DFT results

OFR2 predicts that GeTa₂C₂Sn (I4̄m2) (remark: doubtful: it includes the strain energy of another functional's geometry) has a heat of formation of 0.64 eV/atom. r2SCAN gives BaPdS₂ (Cmcm) ((001) in-plane biaxial strain of -3%) (remark: doubtful) an orientationally averaged effective hole mass (harmonic average) of 1.283 m0.